First-principles data

Crystal, Case, Method, Remark, Result
amorphous In-Ga oxide (In:Ga = 1:5), "O atom (neighbours Ga at 1.83 Å (which has 4 O), Ga at 1.89 Å (4 O), In at 2.18 Å (4 O); 3.29 Å from the defect) at interstitial H (charge -1; as H on metal; nearest metals In at 1.8 Å, Ga at 2.5 Å, Ga at 2.7 Å, Ga at 2.9 Å and Ga at 3.0 Å)", LAK on r2SCAN geometries, such values missed their lab check; a learned potential made the glass; usually not the lowest form at this charge, ¹⁷O QCC (C_Q) 4.46 MHz; quadrupolar asymmetry parameter ηQ 0.80
amorphous In-Ga-Zn oxide (In:Ga:Zn = 3:2:1), "O atom (bonded to 3 In and 1 Zn; 2.82 Å from the defect) at interstitial H (charge +1; as a hydroxyl; nearest metals Ga at 2.5 Å, In at 2.6 Å, In at 2.8 Å, In at 3.1 Å and In at 3.3 Å)", r2SCAN, such values missed their lab check; a learned potential made the glass, ¹⁷O QCC (C_Q) -2.50 MHz; quadrupolar asymmetry parameter ηQ 0.75
InGaZnO4 quenched into the amorphous state at 3 K ps⁻¹, "O atom (bonded to 1 In, 2 Ga and 1 Zn; 2.79 Å from the defect) at an O vacancy with one H 4.4 Å away (charge +1; as H on metal; the missing O was bonded to 2 Ga and 1 Zn; the metals nearest to the vacant site are Ga at 1.8 Å, Ga at 2.0 Å, Zn at 2.7 Å, Zn at 2.9 Å and Zn at 3.2 Å)", LAK on r2SCAN geometries, such values missed their lab check; a learned potential made the glass, ¹⁷O QCC (C_Q) 2.10 MHz
glassy Ga2O3, "O atom (bonded to 3 Ga; 3.06 Å from the defect) at an O vacancy holding one H (charge -1; as H on metal; the missing O was bonded to 3 Ga; nearest metals Ga at 1.4 Å, Ga at 1.7 Å, Ga at 2.1 Å, Ga at 3.1 Å and Ga at 3.5 Å)", r2SCAN, such values missed their lab check; a learned potential made the glass; metals trap two of the electrons, ¹⁷O QCC (C_Q) 5.29 MHz; quadrupolar asymmetry parameter ηQ 0.83